- Cs3KRb2O6 in Imm2, -1.2% biaxial strain in the (001) plane: DFT (r2SCAN) calculated electronic band gap 2.25 eV